DFT results

LAK on r²SCAN geometries run on amorphous InGaZnO4, O atom (bonded to 2 In and 1 Ga; 3.13 Å from the defect) at an O vacancy holding one H (charge -1; as H on metal; the missing O was bonded to 2 In and 1 Zn; nearest metals In at 1.9 Å, Zn at 2.2 Å, In at 2.2 Å, Ga at 3.3 Å and Ga at 3.6 Å) (remark: such values missed their lab check; a learned potential made the glass; it may ionize in a larger cell; metals trap two of the electrons, and in HSE06 such forms are almost never as stable as charge +1; includes a lasting rearrangement of the glass) finished: quadrupole coupling C_Q of ¹⁷O = 4.11 MHz